{"formula": "Al2Y", "sg": "#227", "case": "O interstitial defect", "xc": "r2SCAN", "remark": "not checked against measurements", "defect formation energy relative to the lowest-energy O site at the Al-rich limit where a native defect becomes spontaneous [eV]": 0.00, "defect formation energy relative to the lowest-energy O site at the Y-rich limit where a native defect becomes spontaneous [eV]": 0.00, "defect formation energy relative to the lowest-energy O site, with chemical potentials halfway between their extremes [eV]": 0.00}
{"formula": "clean (111) surface of iridium", "case": "surface Ir atom (bonded to 9 Ir, and to S of the adsorbate; 0.1 Å above the adsorbate-free surface's top heavy atom) beside reacted H2S (split into S (on Ir) and 2 × H (on Ir)), θ = 0.98 nm⁻²", "xc": "r2SCAN ΔSCF on r2SCAN+rVV10 geometries", "remark": "other products may be lower", "BE(Ir 4f7/2) relative to the Fermi edge with single-line experimental calibration [eV]": 60.62, "Ir 4f7/2 core-level shift with respect to the substrate line [eV]": -0.19, "Ir 4f7/2 initial-state shift vs. the substrate line [eV]": -0.28, "final-state component of the Ir 4f7/2 CLS (referenced to the substrate line) [eV]": 0.09}
{"formula": "one Pt atom on a free-standing trigonal-prismatic (1H) MoSe2 monolayer missing one Se atom from its upper face", "xc": "r2SCAN+rVV10", "remark": "not checked against measurements", "ΔE‡ for downward passage through the sheet, relative to the landing site on the upper face [eV]": 4.38, "out-of-plane diffusion barrier across the sheet from the bottom side, from the landing site [eV]": 1.35}
{"formula": "gas-phase dissociative ionization e⁻ + Ru(C6H6)(chd) → Ru(chd) + C6H6⁺ + 2 e⁻", "case": "chd: 1,3-cyclohexadiene", "xc": "PBE0-D3(BJ)//ωB97X-D3(BJ)", "remark": "not checked against measurements", "0 K thermochemical threshold energy [eV]": 12.09}
{"formula": "solid PbF2", "sg": "Fm-3m", "case": "etch reaction PbF2(s) + CH4(g) → PbF(CH3)(g) + HF(g)", "xc": "RPBE//r2SCAN+rVV10", "remark": "only r2SCAN+rVV10 has a lab check's verdict", "net reaction energy per atom removed [eV]": 2.99}
{"formula": "α-cristobalite SiO2(101) with 4.9 single silanols per nm²", "case": "Hf atom (bonded to 4 I, and to O of the surface) of intact adsorbed HfI4, coverage 0.61 per nm²", "xc": "PBEsol ΔSCF on r2SCAN+rVV10 geometries", "remark": "its lab check passed, but had no case like this; its calibration, in a metal, may not carry over; less sure for a transition metal in a compound", "Hf 4f7/2 BE (vs. E_vac of the adsorbate-free surface, one-point calibration to experiment) [eV]": 22.35}
{"formula": "Lu5Pb3", "sg": "#193", "case": "r2SCAN-optimized geometry", "xc": "HSE06 + Boltzmann transport with a constant mean free path", "remark": "the same calculation in r2SCAN missed its lab check", "effective carrier density derived from the magnitude of the averaged Hall coefficient at 295 K [×10²² cm⁻³]": 0.933, "Hall mobility per nm of mean free path at 295 K [cm2/V·s]": 1.61}
{"formula": "monoclinic zirconium dioxide", "case": "N interstitial defect", "xc": "r2SCAN", "remark": "the spin is unsure; a lower state may be missing", "local magnetic moment on the N atom in charge state 0, within its PAW sphere [μB]": 0.49}
{"formula": "Al–Tl pair (neutral atoms, isolated)", "case": "collision treated classically, repulsive wall only, lowest state found, as a function of relative translational energy", "xc": "scalar-relativistic Hartree-Fock", "remark": "not checked against measurements", "diffusion cross-section Q⁽¹⁾ at E = 100 eV [Å²]": 4.17, "diffusion cross-section Q⁽¹⁾ at E = 300 eV [Å²]": 2.57, "diffusion cross-section Q⁽¹⁾ at E = 1000 eV [Å²]": 1.32, "diffusion cross-section Q⁽¹⁾ at E = 3000 eV [Å²]": 0.660}
{"formula": "the gas-phase reaction Zr(NMe2)2 → Zr(NMe2) + NMe2", "xc": "a collision-limit estimate on ωB97M(2)//PBE0-D3(BJ)", "remark": "not checked against measurements; a ground state's spin is unsure", "log10 of the upper limit to the high-pressure-limit rate constant (s⁻¹) at 200 °C": -22.1, "log10 of the upper limit to the high-pressure-limit rate constant (s⁻¹) at 300 °C": -14.9, "log10 of the upper limit to the high-pressure-limit rate constant (s⁻¹) at 400 °C": -9.8}
{"formula": "bare wurtzite ZnO(10-10)", "case": "reaction Zn* + 2 HCl(g) + PEt3(g) → Zn vacancy holding 2 H + ZnCl2(PEt3)(g) at a top Zn atom (originally bonded to 3 O), 1.34 nm² cell", "xc": "ωB97M-V//r2SCAN+rVV10", "remark": "not checked against measurements", "net reaction energy per atom removed [eV]": -2.39}
{"formula": "bare TiN(100) vs. amorphous Al2O3 (7.2 OH nm⁻²)", "case": "initial uptake of bis(ethylbenzene)molybdenum after the inhibitor pyridine (100 Pa; a full layer wherever it stays), precursor pressure at the surface 10 Pa", "xc": "transition-state theory on r2SCAN+rVV10 (no better than guessing on published processes)", "remark": "this method missed its lab check on sticking probabilities; first steps on ideal surfaces, not a film's selectivity; one patch of a glass that a learned potential made; the slab has a lower form; this approach missed its lab check on selectivity; uptake on Al2O3 may be too low; uptake on TiN(100) is rough", "log₁₀(r(TiN(100))/r(Al2O3)), T = 150 °C": -18.4}